First-principles data

When the Pb2CdSeTe2(110) surface in C2/m, no. 12 (slab thickness = 8.3 Å) is calculated with HSE, the γ_surf is 0.14 J/m².
We ran MACE-MPA-0 (machine-learned potential) on the intermetallic Sc3NiCu2(010) surface in Cmmm, no. 65 (slab thickness = 20.2 Å) and found that its γ_surf is 1.16 J/m².
When the intermetallic LuSn2(001) surface in Cmcm, no. 63 (slab thickness = 4.3 Å) is calculated with r2SCAN+SOC, the γ_surf is 0.79 J/m².
We ran BEEF-vdW on the Y4SeS2(11-20) surface in R-3m, no. 166 (slab thickness = 5.8 Å) (remark: doubtful: it includes the strain energy of another functional's geometry) and found that its γ_surf is 1.03 J/m².
When the (100) face of InGaAl2P4 (indium gallium aluminum phosphide) in I-42m, no. 121 (slab thickness = 5.6 Å) is calculated with MACE-MPA-0 (machine-learned potential), the γ_surf is 0.90 J/m².
When the intermetallic Ir2CuZn(110) surface in P4mm, no. 99 (slab thickness = 7.7 Å) is calculated with DFT-LDA (remark: doubtful: it includes the strain energy of another functional's geometry), the γ_surf is 3.09 J/m².
We ran HSE on the (001) face of FrVTe2 (francium vanadium telluride) in C2/c, no. 15 (slab thickness = 5.6 Å) (remark: doubtful: it includes the strain energy of another functional's geometry) and found that its γ_surf is 0.32 J/m².
When the intermetallic Ni3Cu2(10-11) surface in R-3m, no. 166 (slab thickness = 8.5 Å) is calculated with GGA-PBEsol, the γ_surf is 2.40 J/m².